compound  case  theory  remark  mean initial-state ΔBE(Si 2p) relative to the Si interior average [eV]  lowest initial-state Si 2p BE shift with respect to the average line position in the Si interior [eV]  max. initial-state Si 2p BE shift (vs. mean BE in the Si interior) [eV]
nitrided SiO2/Si(001)  model's 108 Si atoms bonded to four Si in the Si in a stack  PBEsol on HSE06 geometries  atoms' shifts narrowly missed their lab check; one small model of the interface; the frozen core made Si's shifts 12% too large in test molecules  -0.04  -0.48  0.22